compound, case, method, remark, result
"bare NiSi(010), in the setting Pnma, whose b is the shortest axis", "surface Ni atom (bonded to 4 Si, and to 2 C of the adsorbate; 0.2 Å above the adsorbate-free surface's top heavy atom) beside reacted MgCp2 (split into C5H5Mg (on Ni) and C5H5 (on Ni and Si)), coverage 0.89 per nm²", r²SCAN on r²SCAN+rVV10 geometries, "the thin slab distorts; the surface is metastable, as it has a lower form; other products may be lower", Ni Bader charge (ground state) -0.39 e; atoms-in-molecules (AIM) charge on Ni with the core vacancy present and its charge counted -0.03 e
bare NiAl(110) surface, "surface Ni atom (bonded to 6 Al and 4 Ni, and to Cl of the adsorbate; 0.2 Å below the adsorbate-free surface's top heavy atom; one of 3 alike) beside reacted WCl6 (split into Cl4W (on Al and Ni) and 2 × Cl (on Al and Ni)), surface concentration Γ = 1.08 nm⁻²", r²SCAN on r²SCAN+rVV10 geometries, other products may be lower, Ni Bader charge (ground state) -1.41 e; atoms-in-molecules (AIM) charge on Ni with the core vacancy present and its charge counted -0.66 e; difference between the highest and lowest initial-state Ni 2p3/2 shifts of like atoms 0.34 eV
isolated Ni atom on suspended graphene with a 555-777 reconstructed double vacancy, at its adsorption site, r²SCAN+rVV10, -, Bader charge on the Ni atom 0.56 e; m_Hirshfeld(Ni) 0.64 μB; total spin moment M_tot 0.99 μB; distance of closest approach between Ni and C atoms 1.89 Å
Ni adatom on free-standing 1L 1H-MoS2 with a MoS6 nanopore (one Mo and all six S bonded to it absent), at its adsorption site, r²SCAN+rVV10, -, Bader charge on the Ni atom -0.02 e; m_Hirshfeld(Ni) 1.49 μB; total spin moment M_tot 6 μB; distance of closest approach between Ni and Mo atoms 2.99 Å